Simulation summary

dissociation of Al(N(CH3)2)3Br* into Al(N(CH3)2)2Br* and N(CH3)2* on Al-terminated Al3Ta(110) by harmonic transition-state theory on rev-vdW-DF2 (remark: this method missed its lab check on barriers; the barrier may be too low, as DFT didn't follow the whole path) => base-10 logarithm of the forward reaction rate constant in s⁻¹ at 200 °C 10.3, base-10 logarithm of the forward reaction rate constant in s⁻¹ at 300 °C 10.7, base-10 logarithm of the forward reaction rate constant in s⁻¹ at 400 °C 11.0, 300 °C reverse rate constant per site at unit coverages, log10(k/s⁻¹) 0.7
CH3NH(a) → CH2NH(a) + H(a) step on the C49-TiSi2(021) slab terminated by Si (bulk cell with a < c < b) by harmonic transition-state theory on optB88-vdW//rev-vdW-DF2 (remark: the same calculation in rev-vdW-DF2 missed its lab check on barriers) => base-10 logarithm of the forward reaction rate constant in s⁻¹ at 200 °C -2.0, base-10 logarithm of the forward reaction rate constant in s⁻¹ at 300 °C 0.6, base-10 logarithm of the forward reaction rate constant in s⁻¹ at 400 °C 2.4
dissociation of adsorbed CO2 into adsorbed CO and O on O-precovered Ru(0001) (11.8 O atoms per nm²), lateral cell area: 1.02 nm² by harmonic transition-state theory on RPBE//rev-vdW-DF2 => base-10 logarithm of the forward reaction rate constant in s⁻¹ at 200 °C -9.5, base-10 logarithm of the forward reaction rate constant in s⁻¹ at 300 °C -6.0, base-10 logarithm of the forward reaction rate constant in s⁻¹ at 400 °C -3.5, 300 °C reverse rate constant per site at unit coverages, log10(k/s⁻¹) -1.0, base-10 logarithm of the reaction probability per incident gas molecule at 300 °C, if not blocked by the layer -21.0
the reaction SiBrCl2* → SiBrCl* + Cl* on Si-terminated hexagonal MoSi2(10-11) by harmonic transition-state theory on RPBE//rev-vdW-DF2 (remark: the surface itself rearranges) => base-10 logarithm of the forward reaction rate constant in s⁻¹ at 200 °C 7.0, base-10 logarithm of the forward reaction rate constant in s⁻¹ at 300 °C 8.0, base-10 logarithm of the forward reaction rate constant in s⁻¹ at 400 °C 8.8, 300 °C reverse rate constant per site at unit coverages, log10(k/s⁻¹) 3.3
the reaction RhCl(CO)2* → RhCl(CO)* + CO* on Rh(111) precovered with 4.0 NH per nm², 1.01 nm² cell by harmonic transition-state theory on optB88-vdW//rev-vdW-DF2 (remark: the same calculation in rev-vdW-DF2 missed its lab check on clean surfaces' barriers; the barrier may be too high, as the path starts above the reactants' lowest state; the layer rearranges into a higher form than its reference, and a lower one may exist; the saddle is mainly another motion than the bond's breaking; may be too fast, as any rise to the separated fragments isn't counted) => base-10 logarithm of the forward reaction rate constant in s⁻¹ at 200 °C 8.4, base-10 logarithm of the forward reaction rate constant in s⁻¹ at 300 °C 9.2, base-10 logarithm of the forward reaction rate constant in s⁻¹ at 400 °C 9.7, base-10 logarithm of the reaction probability per incident gas molecule at 300 °C, if not blocked by the layer 0.0
N(CH3)3* dissociation to CH3N(CH2)CH3* + H* at the (111) surface of iridium by harmonic transition-state theory on RPBE//rev-vdW-DF2 => base-10 logarithm of the forward reaction rate constant in s⁻¹ at 200 °C 4.5, base-10 logarithm of the forward reaction rate constant in s⁻¹ at 300 °C 6.0, base-10 logarithm of the forward reaction rate constant in s⁻¹ at 400 °C 7.0, 300 °C reverse rate constant per site at unit coverages, log10(k/s⁻¹) 3.8, log10 of the reactive sticking coefficient at 300 °C -10.8
the reaction CH2OH* → HCHO* + H* on Mo(110) by harmonic transition-state theory on rev-vdW-DF2 (remark: this method missed its lab check on barriers) => base-10 logarithm of the forward reaction rate constant in s⁻¹ at 200 °C 7.8, base-10 logarithm of the forward reaction rate constant in s⁻¹ at 300 °C 8.7, base-10 logarithm of the forward reaction rate constant in s⁻¹ at 400 °C 9.4, 300 °C reverse rate constant per site at unit coverages, log10(k/s⁻¹) -2.8
reaction Al(N(CH3)2)(acac)* → Al(acac)* + N(CH3)2* on Al-terminated θ-CuAl2(001), acac: acetylacetonate by harmonic transition-state theory on rev-vdW-DF2 (remark: this method missed its lab check on barriers) => base-10 logarithm of the forward reaction rate constant in s⁻¹ at 200 °C 1.9, base-10 logarithm of the forward reaction rate constant in s⁻¹ at 300 °C 3.9, base-10 logarithm of the forward reaction rate constant in s⁻¹ at 400 °C 5.3